Computed values

We ran DFT-r2SCAN on Ru3Pt2Ni (P4/mmm, tetragonal) (+1.5% biaxial strain in the (100) plane) (remark: without LO-TO splitting) and found that its highest zone-center phonon is 234 cm⁻¹.